According to SCAN, TaSiC2 [P3m1] (on the lattice of TiSiC2) has a density of states N(E) averaged over approximately E_F ± 0.2 eV of 0.425 states/eV per atom and an average band velocity magnitude at E_F of 3.778 10⁵ m/s.

At the PBEsol level, orthorhombic Ni3Ag3Sn2 [Pmm2, orthorhombic] shows a density of states N(E) averaged over approximately E_F ± 0.2 eV of 0.620 states/eV per atom.